1. h-BN [P63/mmc], Al on B's site next to C on B's site, at the measured lattice, charge -1: DFT (r2SCAN) (remark: such values missed their lab check, which had only other elements) initial-state B 1s core-level binding-energy shift relative to the perfect crystal (single atom 2.2 Å from the defect center, lower value of the 2 inequivalent sites at that distance) -0.55 eV, initial-state B 1s core-level shift (CLS, binding-energy scale) from pristine bulk for one atom in the shell 2.2 Å from the defect center, higher in value of the shell's 2 site classes -0.25 eV, initial-state shift in B 1s core-electron binding energy (ΔCEBE) from its perfect-crystal value, for a single atom 2.7 Å from the defect center -2.24 eV, initial-state shift in B 1s core-electron binding energy (ΔCEBE) from its perfect-crystal value, for a single atom 3.0 Å from the defect center -1.04 eV, initial-state shift in B 1s core-electron binding energy (ΔCEBE) from its perfect-crystal value, for a single atom 3.1 Å from the defect center -1.06 eV, initial-state shift in B 1s core-electron binding energy (ΔCEBE) from its perfect-crystal value, for a single atom 3.4 Å from the defect center -1.15 eV